DFT results

crystal; symmetry; case; method; remark; result
Ba2Pt2Au2BiAsP2; P4mm; -; TPSS; doubtful: it includes the strain energy of another functional's geometry; energy of formation -0.7 eV per atom
ordered Zr0.5Ti0.5GeO4; I-4; (001) in-plane biaxial strain of -1.2%; HSE06 hybrid DFT; doubtful; hole mass (harmonic mean over directions) 1.555 m_e
Ir7Zn; Fm-3m; -; DFT (PBEsol); doubtful; density of states within about 0.2 eV of the Fermi level 0.757 states/eV per atom
HfTa2Fe3; P4/mmm; -; DFT-LDA; -; bulk modulus 235 GPa
RuPtRhAl; F-43m; lattice parameters set to RuPtNiAl values; rVV10; doubtful: the average over energy may be far from the value at the Fermi level itself, and can even change the other way; density of states within about 0.2 eV of the Fermi level 1.457 states/eV per atom
Ta3W2CN4; P3m1; -; r²SCAN+SOC; -; volume 11 Å³ per atom
K2CdGeSe4; I-4; -; LAK; -; "onset of strong absorption (10 per μm) 3.055 eV; reflectance at 589 nm 17.38 %; refractive index at 589 nm 2.430; extinction coefficient at 589 nm 0.000; refractive index at 193 nm 1.772; extinction coefficient at 193 nm 1.504"
ordered Mg0.5Cd0.5Se; R3m; -; B3PW91; -; theoretical smallest direct gap 2.531 eV
Ni3AgSn3; Cm; -; DFT (PBEsol); -; density of states within about 0.2 eV of the Fermi level 0.509 states/eV per atom
ordered Cd0.2Hg0.6Mg0.2Se; Imm2; external pressure of 1.5 GPa; HSE06 hybrid DFT; -; theoretical band gap 0.8 eV
CsNa2AsO4; I-42m; -; optB88-vdW; -; mean electron mass 0.44 electron masses
methane; I-43m; external pressure of 1 GPa; r²SCAN+D3(BJ); -; theoretical band gap 8.7 eV
ordered BaMo0.5W0.5O4; I-4; -; r2SCAN meta-GGA; -; energy of formation -2.8 eV per atom
Ba2Sr2TiGeS8; Pm; -; r2SCAN meta-GGA; doubtful; hole mass (harmonic mean over directions) 1.224 m_e
Pb2CaNBi; P4/mmm; -; r2SCAN meta-GGA; -; volume 25 Å³ per atom
CdSnBr6; R-3; -; mBEEF; doubtful: it includes the strain energy of another functional's geometry; energy of formation -0.8 eV per atom
HfGeN2O; Cc; (001) in-plane biaxial strain of -1.5%; mBJ; -; hole mass (harmonic mean over directions) 3.506 m_e
Ca3AsBrCl2; P4/mmm; -; BLYP; -; theoretical band gap 1.9 eV
FeAg2; Pnma; on the lattice of FePd2; DFT (PBEsol); -; net moment 0.9 μB per atom
Hg4SnSe2Te3; R3m; -; DFT (PBEsol); -; volume 26 Å³ per atom
Cu2Ag; P6_3/mmc; -; r2SCAN meta-GGA; -; volume 14 Å³ per atom
Ti6Al2C; Fm-3m; -; DFT (PBEsol); -; "density 4.312 g/cm³; mean distance to the nearest neighbour 2.264 Å; lattice constant a 8.163 Å; mean distance from the Ti site to its first shell of neighbours 2.086 Å"
CsCaBiBr6; P-31c; -; DFT (PBEsol); -; mean electron mass 2.17 electron masses
ordered Zr0.5Ti0.5FeIrIn; P-4m2; lattice parameters set to ZrTiFe2Ir2Al2 values; r2SCAN meta-GGA; -; density of states within about 0.2 eV of the Fermi level 0.163 states/eV per atom
CaCdMn8As4; P2/m; -; HSE06 hybrid DFT; doubtful: it includes the strain energy of another functional's geometry; energy of formation -0.2 eV per atom
ScGeIO6; P312; -; r2SCAN meta-GGA; doubtful: the cell's symmetry or starting geometry may have kept it from a lower structure; "density 4.818 g/cm³; lattice constant a 5.318 Å"
AgCrF5; Immm; spin polarization neglected; r2SCAN meta-GGA; doubtful: it includes the strain energy of another functional's geometry; energy relative to the ferromagnetic start 1534 meV per Cr atom
In5GaAlN7; R3m; -1.5% [0001] uniaxial strain; DFT (PBEsol); -; "energy relative to the unstrained cell 2.981 meV/atom; uniaxial stress, positive in tension -5.331 GPa"
Mn3Fe3Co2Pd2; P4mm; -; PET-OMat-S (machine-learned potential); -; lowest optical phonon at the zone centre (negative if imaginary) 67.77 cm⁻¹
AgScInAl; Pmmm; -; r2SCAN meta-GGA; -; volume 19 Å³ per atom
Sc5Bi4Te; I4/mmm; -; r2SCAN meta-GGA; -; energy of formation -1.0 eV per atom
ordered CaMg0.5Zn1.5Ag2; P-4m2; -; PBEsol+D3(BJ); doubtful: it includes the strain energy of another functional's geometry; energy of formation -0.2 eV per atom